[hybrid DFT (HSE06)] F6I2Sb in P-1, No. 2: calculated band gap Eg = 1.17 eV